{"compound": "m-ZrO₂ (001) slab in vacuum (P21/c, 6 cation layers)", "system": "with 1 × (3 O replaced by 2 N) on each face per 27 Å² cell", "method": "r2SCAN+rVV10", "remark": "not checked against measurements", "mean interplanar spacing of cation planes 1 and 2 over both film surfaces, indexed from each surface inwards [angstrom]": 2.434, "mean interplanar spacing of cation planes 2 and 3 over both film surfaces, indexed from each surface inwards [angstrom]": 2.619, "mean interplanar spacing of cation planes 3 and 4 over both film surfaces, indexed from each surface inwards [angstrom]": 2.641}
{"compound": "m-HfO₂ (-101) slab in vacuum (P21/c, 7 cation layers)", "system": "bare", "method": "r2SCAN+rVV10", "remark": "not checked against measurements", "mean interplanar spacing of cation planes 1 and 2 over both film surfaces, indexed from each surface inwards [angstrom]": 1.784, "mean interplanar spacing of cation planes 2 and 3 over both film surfaces, indexed from each surface inwards [angstrom]": 1.945, "mean interplanar spacing of cation planes 3 and 4 over both film surfaces, indexed from each surface inwards [angstrom]": 1.973}
{"compound": "a free-standing (110) film of 4 cation layers cut from rutile (P42/mnm) SnO2", "system": "2×1 cell, with 2 HCl taken up on each face per 43 Å² cell", "method": "r2SCAN+rVV10", "remark": "not checked against measurements", "mean interplanar spacing of cation planes 1 and 2 over both film surfaces, indexed from each surface inwards [angstrom]": 3.353, "mean interplanar spacing of cation planes 2 and 3 over both film surfaces, indexed from each surface inwards [angstrom]": 3.358}
{"compound": "m-Hf₀.₅Zr₀.₅O₂ (-101) slab in vacuum (P21/c, 8 cation layers)", "system": "Hf and Zr in alternate planes, with 3 × (O added as a peroxide) on each face per 35 Å² cell", "method": "r2SCAN+rVV10", "remark": "not checked against measurements", "mean interplanar spacing of cation planes 1 and 2 over both film surfaces, indexed from each surface inwards [angstrom]": 2.057, "mean interplanar spacing of cation planes 2 and 3 over both film surfaces, indexed from each surface inwards [angstrom]": 1.988, "mean interplanar spacing of cation planes 3 and 4 over both film surfaces, indexed from each surface inwards [angstrom]": 1.982, "mean interplanar spacing of cation planes 4 and 5 over both film surfaces, indexed from each surface inwards [angstrom]": 1.979}
{"compound": "14-cation-layer free-standing (11-20) slab of hexagonal wurtzite ZnO (P63mc)", "system": "bare", "method": "r2SCAN+rVV10", "remark": "not checked against measurements", "mean interplanar spacing of cation planes 1 and 2 over both film surfaces, indexed from each surface inwards [angstrom]": 1.335, "mean interplanar spacing of cation planes 2 and 3 over both film surfaces, indexed from each surface inwards [angstrom]": 1.686, "mean interplanar spacing of cation planes 3 and 4 over both film surfaces, indexed from each surface inwards [angstrom]": 1.585, "mean interplanar spacing of cation planes 4 and 5 over both film surfaces, indexed from each surface inwards [angstrom]": 1.625, "mean interplanar spacing of cation planes 5 and 6 over both film surfaces, indexed from each surface inwards [angstrom]": 1.607, "mean interplanar spacing of cation planes 6 and 7 over both film surfaces, indexed from each surface inwards [angstrom]": 1.617}
{"compound": "12-cation-layer unsupported (100) slab of anatase TiO₂ (space group I41/amd)", "system": "bare", "method": "r2SCAN+rVV10", "remark": "not checked against measurements", "interlayer spacing between cation layers 1 and 2 (numbered from the surface with the higher vacuum level) [angstrom]": 1.625, "interlayer spacing between cation layers 2 and 3 (numbered from the surface with the higher vacuum level) [angstrom]": 2.095, "interlayer spacing between cation layers 3 and 4 (numbered from the surface with the higher vacuum level) [angstrom]": 1.763, "interlayer spacing between cation layers 4 and 5 (numbered from the surface with the higher vacuum level) [angstrom]": 1.976, "interlayer spacing between cation layers 5 and 6 (numbered from the surface with the higher vacuum level) [angstrom]": 1.825, "interlayer spacing between cation layers 6 and 7 (numbered from the surface with the higher vacuum level) [angstrom]": 1.946}
{"compound": "free-standing (0001) film of 4 cation layers cut from hexagonal (P-3m1) La2O3", "system": "indexed on a 3.9 × 3.9 × 6.1 Å cell, bare", "method": "r2SCAN+rVV10", "remark": "not checked against measurements", "mean interplanar spacing of cation planes 1 and 2 over both film surfaces, indexed from each surface inwards [angstrom]": 2.988, "mean interplanar spacing of cation planes 2 and 3 over both film surfaces, indexed from each surface inwards [angstrom]": 3.099}
{"compound": "freestanding corundum-type Ga₂O₃ (α phase, R-3c) nanosheet with (0001) faces and a thickness of 6 cation layers", "system": "indexed on a 5.0 × 5.0 × 13.4 Å cell, with 2 H2O taken up on each face per 22 Å² cell", "method": "r2SCAN+rVV10", "remark": "not checked against measurements", "mean interplanar spacing of cation planes 1 and 2 over both film surfaces, indexed from each surface inwards [angstrom]": 2.042, "mean interplanar spacing of cation planes 2 and 3 over both film surfaces, indexed from each surface inwards [angstrom]": 2.293, "mean interplanar spacing of cation planes 3 and 4 over both film surfaces, indexed from each surface inwards [angstrom]": 2.236}